Simulation summary

Ni4In6BiSb in Amm2 | DFT-PBEsol | bulk modulus: 94 GPa
Ag4Cu, (001) film, about 11 Å thick ({103} on the underlying tetragonal axes) | DFT-HSE06 | theoretical electronic band gap: 0.0 eV